Simulation summary

[HSE06 hybrid DFT] monoclinic ZrO2 in P2_1/c, No. 14, pair made of hydrogen at an interstitial site and nitrogen substituting for oxygen (H_i–N_O), in its lowest form at each charge (remark: not checked against measurements): Fermi level above E_V at which the stable charge state changes between +2 and 0, for a hydrostatic volume change of -1.5% = 1.740 eV, Fermi level above E_V at which the stable charge state changes between +2 and 0, for a hydrostatic volume change of +1.5% = 1.783 eV, thermodynamic transition level ε(+2/0) relative to the valence band maximum under -2% biaxial strain in the (001) plane = 1.895 eV, thermodynamic transition level ε(+2/0) relative to the valence band maximum under +2% biaxial strain in the (001) plane = 1.717 eV, thermodynamic transition level ε(+2/0) relative to the valence band maximum, uniaxial stress along [100] giving -1% strain = 1.774 eV, thermodynamic transition level ε(+2/0) relative to the valence band maximum, uniaxial stress along [100] giving +1% strain = 1.745 eV
[HSE06 ΔSCF on r2SCAN+rVV10 geometries] Si3N4(0001) (β phase, NH2: 6.0 nm⁻², NH: 6.0 nm⁻²), surface N atom (bonded to H and Si, and to Hf of the adsorbate; accepting an H bond from N; 0.1 Å above the adsorbate-free surface's top heavy atom) beside the adsorbed product of the step N-H* + HfCp(NMe2)3 → N-Hf(NMe2)3* + CpH, coverage 0.67 per nm² (remark: its lab check passed, but had no case like this; the product may have lower forms): E_B(N 1s) (adsorbate-free surface E_vac = 0, calibrated to one experimental line) = 400.29 eV, N 1s binding energy shift relative to the substrate peak = -0.15 eV
[rev-vdW-DF2//r2SCAN+rVV10] SiCl4 on the fluorinated β-Ga2O3(010) surface carrying 2.9 terminal and 8.7 bridging F atoms per nm², coverage 0.73 per nm², reacted: split into SiCl3 (on F) and Cl (on Ga), 1 Si-Cl bond opened (remark: not checked against measurements; the surface is metastable, as it has a lower form; other products may be lower): reaction energy for chemisorption from the gas, with reaction at the surface (negative = exothermic) = -1.21 eV
[scalar-relativistic Hartree-Fock] isolated neutral Cu–Lu diatomic system, lowest electronic state found, relative to the separate atoms (remark: not checked against measurements): two-body interaction energy at 1.4 Å separation = 22.45 eV, two-body interaction energy at 1.5 Å separation = 14.85 eV, two-body interaction energy at 1.6 Å separation = 10.08 eV, two-body interaction energy at 1.8 Å separation = 4.964 eV, two-body interaction energy at 2 Å separation = 2.467 eV, two-body interaction energy at 2.2 Å separation = 1.047 eV
[binary-encounter-Bethe (BEB) theory on Hartree-Fock orbitals with an ωB97M-V threshold] gaseous Ga(allyl)2, name: bis(allyl)gallium (remark: not checked against measurements): 50 eV total electron ionisation (EI) cross-section = 17.5 Å², 70 eV total electron ionisation (EI) cross-section = 18.3 Å², 100 eV total electron ionisation (EI) cross-section = 17.7 Å², 200 eV total electron ionisation (EI) cross-section = 14.0 Å², 500 eV total electron ionisation (EI) cross-section = 8.29 Å², 1000 eV total electron ionisation (EI) cross-section = 5.09 Å²
[HSE06 hybrid DFT] wurtzite AlN in P63mc, As on N's site, in its lowest form at each charge (remark: the spin is unsure; it may have changed its form; not checked against measurements): thermodynamic transition level ε(+2/+1) relative to the valence band maximum under -2% biaxial strain in the (001) plane = 0.997 eV
[PBEsol ΔSCF on r2SCAN+rVV10 geometries] bare Si(100), with buckled dimers (p(2×2)), C atom (in C4H10N; bonded to 3 H and C; one of 2 alike) of reacted SiH3(NEt2) (split into SiH3 (on Si) and C4H10N (on Si)), coverage 0.85 per nm² (remark: not checked against measurements; other products may be lower): core-level C 1s binding-energy shift (relative to C bonded to 3 H and C in gaseous SiH3(NEt2)) = -0.94 eV
[ωB97M-V/C-PCM//B3LYP-D4] OH⁻ attack on a GaCl2(H2O)-AsH2 cluster representing GaAs with Ga–As bond rupture in aqueous medium, 3 further explicit waters, etchant at 1 mol/L, an alternative to the lowest path found, hydrolysis (remark: this method missed its lab check; the metal has fewer neighbors than in many solids, so may react far more easily than its film; the metal may hold too few waters; ωB97M-V's barriers on metals are below measured ones): ΔG‡ at 25 °C (maximum rise in G from the reactants or any prior minimum) = 152.0 kJ/mol
[ωB97M-V/SMD//B3LYP-D4] second intermediate of Si-Ge bond breaking in the aqueous etching of SiGe by HF (modeled with the SiH(GeH3)(OH)-GeH3 cluster), 3 further explicit waters, etchant at 1 mol/L, associative path; at this point: with the bond broken and a new group on the center: intrinsic atomic orbital partial charge on the central silicon atom = 1.30 e, leaving Ge atom charge (IAO) = -0.31 e, Wiberg bond index of the newly formed Si–F bond = 0.58
[r2SCAN + one-dimensional multiphonon theory with HSE06 coupling] monoclinic HfO2 in P21/c, Mo on Hf's site, net spin 0 μB at charge +2 and 1 μB at charge +1 (remark: the host also self-traps holes; other routes probably dominate; depends on where the coupling is taken; such values missed their lab check badly, and real capture can be far faster): direct non-radiative multiphonon capture cross-section for holes at 300 K, defect initially in charge state +1 = 2.9e-21 cm²
[r2SCAN meta-GGA] amorphous In-Ga-Zn oxide (In:Ga:Zn = 3:1:1), O atom (bonded to 4 In at 2.02 to 2.54 Å), defect-free, quenched sample 3 (remark: such values missed their lab check; a learned potential made the glass): ¹⁷O NMR quadrupolar coupling parameter C_Q = 3.82 MHz, asymmetry parameter η of the electric field gradient tensor = 0.75
[r2SCAN+rVV10] AlCl3 on an unsupported h-BN monolayer, coverage 0.74 per nm², intact: shortest bond from adsorbate Al to surface N = 2.15 angstrom, largest Al-Cl bond length change, adsorbed minus free molecule = 0.044 angstrom
[r2SCAN meta-GGA] amorphous oxide of Ga and Zn in the atomic ratio 5:1, Ga atom (bonded to 5 O; 3.79 Å from the defect) at an O vacancy (charge 0; the missing O was bonded to 2 Ga and 2 Zn; nearest metals Ga at 1.5 Å, Ga at 1.7 Å, Zn at 2.5 Å, Zn at 2.6 Å and Ga at 3.3 Å) (remark: not checked against measurements; a learned potential made the glass; with the core hole its sign may differ): initial-state Ga 1s core-level shift (CLS) from the mean Ga binding energy in the defect-free film = -0.22 eV, initial-state contribution to the Ga 1s binding energy shift, referenced to the same atom with no defect present = -0.17 eV
[ωB97X-D3(BJ)] gaseous MoCl2I, name: dichloroiodomolybdenum: harmonic normal-mode frequency no. 1 of 6 counted from the lowest = 56 cm^-1, harmonic normal-mode frequency no. 2 of 6 counted from the lowest = 73 cm^-1, harmonic normal-mode frequency no. 3 of 6 counted from the lowest = 92 cm^-1, harmonic normal-mode frequency no. 4 of 6 counted from the lowest = 256 cm^-1, harmonic normal-mode frequency no. 5 of 6 counted from the lowest = 422 cm^-1, harmonic normal-mode frequency no. 6 of 6 counted from the lowest = 454 cm^-1
[HSE06 ΔSCF on r2SCAN+rVV10 geometries] gaseous ethyldimethylamine (NEtMe2), C atom (bonded to 3 H and N; one of 2 alike), isolated molecule: C 1s binding energy (referenced to the vacuum level, calibrated to one measured line) = 291.17 eV, C 1s chemical shift referenced to the carbon atom bonded to 4 H in the free CH4 molecule = 0.33 eV
[ωB97M-V/SMD//B3LYP-D4 with 12 explicit outer waters plus a DLPNO-CCSD(T) correction found without them] aqueous-phase ligand exchange [Hg(H2O)6]²⁺ + SO4²⁻ → [Hg(SO4)(H2O)5] + H2O, ligand, in any protonation state: sulfate (remark: the same calculation in ωB97M-V/SMD missed its lab check; the method's mean absolute error on like measurements is 2.3 log units): decadic logarithm of the complexation constant at 25 °C = 4.2
[ωB97M-V/SMD//B3LYP-D4] the aqueous cleavage of the Si-N bond of Si(NH2)3-NHSiH3 (a cluster model of silicon nitride) by NH3, 3 further explicit waters, etchant at 1 mol/L, associative path (remark: this method missed its lab check): electronic energy of the product complex relative to the isolated reactants = -48.4 kJ/mol
[r2SCAN with HSE06 band edges] cubic Sc2O3, boron substituting for oxygen (BO) (remark: an unsure finite-size correction; the host's gap may be too narrow; the carriers probably lie mostly on the host's atoms): (5+/3+) thermodynamic transition level above the valence band edge = 2.73 eV, (5+/3+) thermodynamic transition level below the conduction band edge = 2.96 eV
[optB88-vdW//rev-vdW-DF2] reaction Mo(PhEt)2(g) + 22 CH3CH(CH3)OH(g) → Mo(s) + 22 CH3C(CH3)O(g) + 16 CH4(g), PhEt: ethylbenzene (remark: this method missed its lab check, putting depositions too far uphill): reaction energy without zero-point or thermal corrections = -1.06 eV, reaction free energy at 200 °C with each gas at 1 bar = -15.67 eV, reaction free energy at 300 °C with each gas at 1 bar = -18.25 eV, reaction free energy at 400 °C with each gas at 1 bar = -20.82 eV
[DD-PBE0 on HSE06 geometries] α-GaN, pair made of boron substituting for gallium and boron substituting for gallium (BGa–BGa), charge +1, spin 1/2, about C1 symmetry, nucleus: N with 1 B at 1.64 Å and 3 Ga at 1.99 to 2.01 Å, 2.49 Å from the atom with the most spin: ¹⁴N Fermi contact hyperfine constant = 16.3 MHz, nitrogen-14 anisotropic hyperfine parameter (A∥ − a)/2 = 4.41 MHz, ¹⁴N NQCC = 0.91 MHz, Voronoi spin population of the atom = 0.083 electrons
[ωB97X-D3(BJ)] gaseous ZrF4(PMe3), name: tetrafluoro(trimethylphosphine)zirconium: Hirshfeld charge on Zr = 0.83 e, Hirshfeld partial charge on each fluorine atom = -0.29 e, Hirshfeld charge on the trimethylphosphine ligand = 0.33 e
[PBEsol + SOC + Landauer transport] asymmetric 33.6° grain boundary (-2 -13 5)/(-3 -3 2) (Σ33) in CsCl-type OsAl (remark: the same calculation in r2SCAN missed its lab check on pure metals' clean boundaries; a form of nearly equal energy has another resistance): specific resistance = 1.26 fΩ m², mean electron reflectivity seen from the (-2 -13 5) grain = 60.6 %, mean electron reflectivity seen from the (-3 -3 2) grain = 61.2 %, Landauer conductance per unit cross-sectional area = 0.4842 ×10¹⁵ S/m²
[B2GP-PLYP-D3(BJ)//ωB97X-D3(BJ)] the gas-phase dissociative electron attachment e⁻ + NbBr → Nb + Br⁻ (remark: not checked against measurements): thermochemical threshold at 0 K = 0.77 eV
[transition-state theory on HSE06-D3(BJ)//r2SCAN+rVV10] methylated amorphous SiO2 (a model of SiOCH), with 2.8 Si-CH3 and 1.4 OH per nm², TiBr4 adsorbed on a full inhibitor layer of (dimethylamino)trimethylsilane (bound by SiMe3(NMe2) + H* → SiC3H9* + C2H7N; 0.7 per nm²), 1.45 nm² cell, gas at 10 Pa (remark: not checked against measurements; one patch of a glass that a learned potential made; the slab may have a lower form; with estimated vibrations): base-10 logarithm of the equilibrium fractional coverage of the intact adsorbate at 400 °C, without reactions = -8.2